Simulation summary

Calculations on the (001) surface of PtAs2 [C2/m] (5.5 Å film) with GGA-PBEsol yield a mean nearest-neighbor separation of 2.476 Å, a film thickness measured between the outermost atomic centers of 3.361 Å and a shortest interatomic distance d$_{min}$ of 2.471 Å. With GGA-PBE, we obtain for a (0001)-oriented hexagonal GaCu$_3$ surface [#194] (6.4 Å thick layer) a mean nearest-neighbor separation of 2.614 Å, a film thickness measured between the outermost atomic centers of 4.712 Å and a shortest interatomic distance d$_{min}$ of 2.610 Å. With GGA-PBEsol, we obtain for a (10$\bar{1}$0)-oriented wurtzite AlN surface [#186] (10.8 Å thick layer) a mean nearest-neighbor separation of 1.845 Å, a film thickness measured between the outermost atomic centers of 8.938 Å and a shortest interatomic distance d$_{min}$ of 1.775 Å. Calculations on the (10-10) surface of SnPb2Si3Ge6 [P31m] (18.7 Å film) with r2SCAN meta-GGA yield a mean nearest-neighbor separation of 2.500 Å, a film thickness measured between the outermost atomic centers of 18.19 Å and a shortest interatomic distance d$_{min}$ of 2.362 Å. Calculations on the (110) surface of Au3CuIn2 [P4mm] (5.0 Å film) with GGA-PBEsol yield a mean nearest-neighbor separation of 2.763 Å, a film thickness measured between the outermost atomic centers of 2.800 Å and a shortest interatomic distance d$_{min}$ of 2.673 Å. With GGA-PBEsol, we obtain for a (11-20) film of PdAu (about 8 Å thick, with Ag for the outermost Au) a mean nearest-neighbor separation of 2.703 Å and a first-neighbor distance from a substitutional site to the film's host atoms of 2.733 Å. With GGA-PBEsol, we obtain for a (11$\bar{2}$0)-oriented hexagonal WP surface [#187] (8.0 Å thick layer) a mean nearest-neighbor separation of 2.416 Å, a film thickness measured between the outermost atomic centers of 6.797 Å and a shortest interatomic distance d$_{min}$ of 2.378 Å. Calculations on a (1 0 0)-oriented tetragonal InNi$_2$Zr$_2$ surface [#127] (7.2 Å thick layer) with GGA-PBE yield a mean nearest-neighbor separation of 2.584 Å, a film thickness measured between the outermost atomic centers of 5.596 Å and a shortest interatomic distance d$_{min}$ of 2.492 Å. With GGA-PBEsol, we obtain for the (11-20) surface of FePd [R-3m] (8.0 Å film) a mean nearest-neighbor separation of 2.530 Å, a film thickness measured between the outermost atomic centers of 6.714 Å and a shortest interatomic distance d$_{min}$ of 2.414 Å. With GGA-PBEsol, we obtain for the (110) surface of IrCoCdSi [P4mm] (6.0 Å film) a mean nearest-neighbor separation of 2.452 Å, a film thickness measured between the outermost atomic centers of 4.339 Å and a shortest interatomic distance d$_{min}$ of 2.234 Å. Calculations on a (1 1 0)-oriented tetragonal GaLiS$_2$ surface [#122] (8.0 Å thick layer) with GGA-PBE yield a mean nearest-neighbor separation of 2.293 Å, a film thickness measured between the outermost atomic centers of 6.589 Å and a shortest interatomic distance d$_{min}$ of 2.170 Å. With r2SCAN meta-GGA, we obtain for a (10$\bar{1}$0)-oriented trigonal InAg$_3$ surface [#164] (10.4 Å thick layer) a mean nearest-neighbor separation of 2.859 Å, a film thickness measured between the outermost atomic centers of 8.643 Å and a shortest interatomic distance d$_{min}$ of 2.843 Å. With GGA-PBE, we obtain for a (0 1 0)-oriented orthorhombic WVGe$_2$Si$_2$ surface [#65] (12.0 Å thick layer) a mean nearest-neighbor separation of 2.578 Å, a film thickness measured between the outermost atomic centers of 11.21 Å and a shortest interatomic distance d$_{min}$ of 2.407 Å. With GGA-PBEsol, we obtain for a (11$\bar{2}$0)-oriented wurtzite ZnTe surface (8.6 Å thick layer) a mean nearest-neighbor separation of 2.580 Å, a film thickness measured between the outermost atomic centers of 6.804 Å and a shortest interatomic distance d$_{min}$ of 2.560 Å. With GGA-PBEsol, we obtain for a (110)-oriented slab of Sn$_4$Pd (thickness of about 8 Å, with substitution of the outermost Sn by Al) a mean nearest-neighbor separation of 2.671 Å, a height difference Δz between the highest and lowest atoms of 6.983 Å and a first-neighbor distance from a substitutional site to the film's host atoms of 2.526 Å. With GGA-PBEsol, we obtain for a (1 0 0)-oriented orthorhombic SnSi$_2$CGe$_2$ surface [#44] (3.6 Å thick layer) a mean nearest-neighbor separation of 2.135 Å, a film thickness measured between the outermost atomic centers of 4.596 Å and a shortest interatomic distance d$_{min}$ of 1.784 Å.